Simulation summary

compound	symmetry	case	method	remark	result
SmNbO4	C2/c	-	r²SCAN	-	incompressibility 139 GPa
Sb4SeTe2	P-3m1	temperature: 300	r2SCAN+rVV10	without scattering by electrons; metallic, and in good metals electrons carry most of the heat; the lattice part leaves out scattering by electrons, so may be too high	vdW-corrected r2SCAN phonon thermal conductivity κ_ph in the direction of best heat conduction at room temperature 4.3 W/m-K; isotopically pure average lattice thermal conductivity at room temperature (r2SCAN, BTE) 3.02 W/m-K; κ_L along a at room temperature (BTE, r2SCAN) 4.30 W/m-K; lattice thermal conductivity along the b axis at room temperature (BTE, r2SCAN) 4.30 W/m-K; lattice thermal conductivity along the c axis at room temperature (BTE, r2SCAN) 0.36 W/m-K
C5GeSi4	I-4	-	HSE	-	computed band gap E_g 2.32 eV
Ac3C4	Cmmm	-	r²SCAN	-	magnetization M 0.00 μB per atom